Simulation summary

amorphous In-Zn oxide (In:Zn = 1:5), Zn atom (neighbours O at 1.86, 1.93, 2.00 and 2.06 Å; nearest metal In at 2.93 Å; 4.37 Å from the defect) at interstitial H (charge 0; as H on metal; nearest metals Zn at 1.7 Å, Zn at 1.7 Å, In at 2.8 Å, Zn at 3.0 Å and In at 3.0 Å); DFT (r2SCAN) (remark: a learned potential made the glass; the structure isn't a minimum in HSE06; this form is never the stable one in HSE06); net s spin on the atom (in its PAW sphere): -0.009 electrons; net p spin on the atom (in its PAW sphere): -0.003 electrons; net d spin on the atom (in its PAW sphere): 0.069 electrons
gaseous InF2(py), name: difluoro(pyridine)indium; ωB97M-V//ωB97X-D3(BJ) (remark: not checked against measurements); adiabatic ionization energy: 6.85 eV
p(2×1)-O/Mo(110) (0.5 ML, threefold hollow), C atom (bonded to 3 H and C) of intact adsorbed EtSH, 0.89 nm⁻² coverage; PBEsol ΔSCF on r²SCAN+rVV10 geometries (remark: its lab check passed, but had no case like this; at best metastable, as a reacted form is lower; the hole is probably overscreened in this small cell); core-level C 1s binding energy (from the Fermi level, calibrated to one measured line): 285.34 eV
clean (2×1)-reconstructed Si$_{0.75}$Ge$_{0.25}$(001) under −1.0% epitaxial strain, matched to Si, reaction Si2H6(g) → Si2H5* + H* (dissociative adsorption) at the two atoms of one dimer (bare Ge and bare Ge), surface cell area 2.36 nm²; HSE06-D3(BJ)//r²SCAN+rVV10 (remark: r2SCAN+rVV10 missed its lab check on barriers; one random arrangement of the alloy); activation barrier (from the adsorbed state): 0.60 eV; transition-state energy (relative to the separated reactants): -0.15 eV; reverse barrier: 1.92 eV; overall barrier (largest rise from any state to a later one): 0.60 eV
gas-phase dissociative electron attachment e⁻ + Ni(NMe2) → Ni + NMe2⁻; ωB97M-V//ωB97X-D3(BJ) (remark: not checked against measurements; the double hybrid and the other functionals disagree); thermochemical threshold energy at 0 K: 1.78 eV
bixbyite In2O3 (Ia-3), Cu on In's site, charge -1, spin 1/2, on the In site with 6 O at a mean 2.19 Å, about C2 symmetry, nucleus: O with 3 In at 2.13 to 2.18 Å and 1 Cu at 2.17 Å, 2.17 Å from the atom with the most spin, mean of 2 alike; hybrid DFT (HSE06); isotropic ¹⁷O hyperfine coupling a: -24.8 MHz; axial ¹⁷O hyperfine coupling b (A∥ = a + 2b): -8.68 MHz; quadrupole coupling eQVzz/h of ¹⁷O: 1.30 MHz; field-gradient asymmetry η: 0.48; net spin on the atom (in its Voronoi cell): 0.047 electrons; net s spin on the atom (in its PAW sphere): 0.003 electrons
VSi$_2$ (P6$_2$22); PBEsol + defect scattering theory (remark: not checked against measurements; only the initial slope, as a whole at.% may add far less); residual resistivity per at.% of excess V (dilute limit, with V on Si's site as the compensating defect): 56.3 μΩ cm; residual resistivity per at.% of excess Si (dilute limit, with V vacancy as the compensating defect): 94.6 μΩ cm
Nb$_4$N$_3$ (I4/mmm), Co atom occupying a N lattice site, most favorable crystallographically distinct site, rich conditions limited only by the pure elements or spontaneous vacancies, no other intermetallics or compounds included; DFT (r2SCAN) (remark: not checked against measurements); solution energy (Nb-rich, Co from bulk Co): 2.86 eV; solution energy (N-rich, Co from bulk Co): 5.04 eV
beta-Ga$_2$O$_3$, Fe atom occupying a Ga lattice site, 4i site, CN = 6 (O), mean d = 2.00 Å; r²SCAN with HSE06 band edges (remark: a further charge may be stable; the carriers may be the host's own; a charge may not be stable; this method missed its lab check); highest stable charge: 2 e
gas-phase reaction Nb(NtBu)(NEt2)3 + HF → Nb(NtBu)F(NEt2)2 + HNEt2; transition-state theory on PBE0-D3(BJ) (remark: not checked against measurements; the reactants first form a complex; the barrier from the reactants' complex may be much higher); log10 of the rate per molecule in s⁻¹ under 100 Pa of the co-reactant (200 °C): 6.2; log10 of the rate per molecule in s⁻¹ under 100 Pa of the co-reactant (300 °C): 5.5; log10 of the rate per molecule in s⁻¹ under 100 Pa of the co-reactant (400 °C): 5.0
pristine Cu(111), reaction RuO4 → RuO3* + O* at a full inhibitor layer of CF3COOH (bound by CF3COOH → C2O2F3* + ½ H2; 6.1 per nm²), less one molecule per cell,, 1.48 nm² surface unit cell; r²SCAN+rVV10 (remark: not checked against measurements; the inhibitors move aside, over an unknown barrier); transition-state energy (relative to the separated reactants): -2.52 eV; activation barrier (from the adsorbed state): 1.00 eV; shift of the transition-state energy by the inhibitor (inhibited less uninhibited surface, each at its best site): 0.29 eV; reaction energy (from the separated reactants to the adsorbed products): -2.88 eV
WC (P-6m2), free-standing 0.61 nm diameter [0001] nanowire, 8 atoms per repeat, as W4C4, 300 K, current along the wire; RPBE on rescaled r²SCAN geometries (remark: not checked against measurements; partly reconstructed from the ideal cut; functionals differ widely on its moments); ballistic conductance (Fermi level shifted by -0.2 eV): 3.80 G₀; ballistic conductance (Fermi level shifted by -0.1 eV): 3.62 G₀; ballistic conductance (Fermi level shifted by +0.1 eV): 4.89 G₀; ballistic conductance (Fermi level shifted by +0.2 eV): 4.41 G₀
α-cristobalite SiO$_2$(101) surface with 4.9 single silanol groups per nm², adsorbed product of the step O-HfCl(OH)2* + H2O → O-Hf(OH)3* + HCl (earlier: HfCl4 binds at O-H and loses Cl as HCl, then H2O replaces the grafted group's Cl with OH, releasing HCl (twice)), 0.61 nm⁻² coverage; r²SCAN on r²SCAN+rVV10 geometries (remark: the product may have lower forms); shift of the vacuum level by the adsorbate (relative to the adsorbate-free surface): -0.49 eV
gas-phase dissociative electron attachment e⁻ + AlCl2(OMe) → AlCl2 + OCH3⁻; PBE0-D3(BJ)//ωB97X-D3(BJ) (remark: not checked against measurements); thermochemical threshold energy at 0 K: 3.15 eV
HF-induced Si–Si bond breaking in water at a SiF$_2$-Si edge position of the H-passivated Si10 cage mimicking Si(100), microsolvated by 3 extra waters, 1 mol/L etchant, associative route; r²SCAN-D4/SMD//B3LYP-D4 (remark: this method missed its lab check; B3LYP-D4 and ωB97M-V disagree, so the saddle may be misplaced); Gibbs energy barrier at 25 °C (largest rise from the reactants or any minimum reached first): 53.6 kJ/mol; log10 of the Eyring rate per bond in s⁻¹ (25 °C, 1 mol/L of etchant): 3.4
(010) 180° domain wall in orthorhombic Pca21 HfO$_2$, with the tetragonal pattern reversed and the polar layers shifted by half a cell, at -1% biaxial strain across the polar axis; r²SCAN+rVV10 (remark: not checked against measurements); computed band gap (of a single domain, on the supercell's k-mesh): 5.0 eV; computed band gap (with the walls, on the supercell's k-mesh): 4.2 eV; valence band edge relative to a single domain's: 0.55 eV; conduction band edge relative to a single domain's: -0.28 eV